Computed values

| Compound | Symmetry | Case | Method | Remark | Work function [eV] | observed |
|---|---|---|---|---|---|---|
| LiCrSe2 | - | thin film exposing the (11-20) face, ≈7-Å-thick layer, film plane {110} in the underlying cubic frame, outermost Li exchanged for K | EV93 | - | 2.7 | - |
| AgSnSb | F-43m | (110) surface, 9.5 Å film | DFT (PBEsol) | doubtful | 4.5 | - |
| tetragonal ZrCoPt2(100) slab | #139 | 5.8 Å slab | HSE06 hybrid DFT | - | 4.4 | - |
| hexagonal MgZr6Bi2(10-10) slab | #189 | 20.2 Å slab | MGGAC | - | 3.5 | - |
| trigonal Y2HfN3(11-20) slab | #164 | 10.0 Å slab | DFT (PBEsol) | - | 2.6 | - |
| hexagonal HfZr2(10-10) slab | #191 | 12.9 Å slab | HSE06 hybrid DFT | - | 3.2 | - |
| Hf6CuTe2 | - | thin film exposing the (10-10) face, about 13 Å thick, orientation given in the ordered crystal's axes, with tin in place of the outermost hafnium | HSE06 hybrid DFT | - | 4.4 | - |
| tetragonal VCoPtPd(100) slab | #119 | 7.5 Å slab | r2SCAN meta-GGA | doubtful | 4.7 | - |
| HfTiC2 | Pmmn | (100) surface, 9.5 Å film | HSE06 hybrid DFT | - | 3.4 | - |
| rock-salt SnSe(110) slab | - | 6.3 Å slab | DFT (PBEsol) | - | 4.2 | SnSe (Pnma): work function 3.9 eV |
| Heusler GdAu2In(110) slab | - | 7.3 Å slab | r2SCAN meta-GGA | - | 3.7 | - |
| orthorhombic LaPtGa2Al(100) slab | #44 | 4.3 Å slab | r²SCAN+SOC | - | 4.0 | - |